DFT results

(0 0 1) beta-UNiO$_4$ surface; band alignment (HSE06, as a correction to r²SCAN+U+rVV10); HSE06 conduction band offset relative to InP for the most stable surface -0.26 eV; E$_v$(InP) − E$_v$ (HSE06, lowest-energy facet) 2.05 eV
(1 0 0) FeSr$_2$SbO$_6$ surface in C2/m; band alignment (HSE06, as a correction to r²SCAN+rVV10) (remark: from the mean of two faces 2.2 eV apart; about 1.6 eV less on a face of like energy); HSE06 conduction band offset relative to InP for the most stable surface 2.13 eV